According to r2SCAN+D3(BJ), the (001) facet of RbBS3 [P21/c, No. 14] (t_film = 11.2 Å) has an IP of 5.11 eV.
According to r2SCAN+D3(BJ)-ATM, the (100) facet of ZnInNO [Pca21, No. 29] (t_film = 11.7 Å) has an IP of 5.52 eV.
According to rVV10, the (11-20) facet of YGaN2 [P3m1, No. 156] (t_film = 3.5 Å) has an IP of 3.85 eV.
At the r2SCAN+SOC level, the (100) facet of BeCu2Br4 [I-42m, No. 121] (t_film = 14.0 Å) shows an IP of 5.78 eV.
According to vdW-DF2, the (010) facet of SnSiGe2 [Pmc21, No. 26] (H-terminated 14.2 Å slab) has an IP of 4.48 eV.
At the HSE06 level, the (100) facet of magnesium acetylide (MgC2) [P42/mnm, No. 136] (t_film = 11.8 Å) shows an IP of 7.08 eV.
According to r2SCAN, the (001) facet of germania (GeO2) [C2/m, No. 12] (t_film = 10.6 Å) has an IP of 8.73 eV.
According to HISS, the (100) surface of Mg3SSe2 [Immm] (9.5 Å film) has an IP of 5.70 eV.
At the PBEsol level, an I dopant on a Br site (next to 2 Th) in a sheet of SrThBr6 (1/24 substitution) shows an IP of 6.40 eV.
According to HSE06, the (11-20) facet of In3Al2P3Sb2 [R3m, No. 160] (t_film = 4.2 Å) has an IP of 5.74 eV.
According to PBEsol, the (11-20) facet of CeTi2O6 [P-31m, No. 162] (t_film = 10.1 Å) has an IP of 7.07 eV.
According to PBEsol+D3, the (100) surface of AgHg2AlSe4 [I-42m] (12.0 Å film) has an IP of 5.80 eV.
At the SOGGA level, the (11-20) facet of CdHgO2 [R-3m, No. 166] (t_film = 5.2 Å) shows an IP of 5.24 eV.
According to HSE06, the (100) facet of HfTiS4 [P21, No. 4] (t_film = 5.8 Å) has an IP of 5.86 eV.
According to HSE03, an I dopant on a Br site (next to 3 Mn) in a sheet of PbMn2Br6 (1/18 substitution) has an IP of 7.11 eV.
According to SCAN, the (11-20) facet of PbSnTe2 [R-3m, No. 166] (t_film = 4.5 Å) has an IP of 4.75 eV.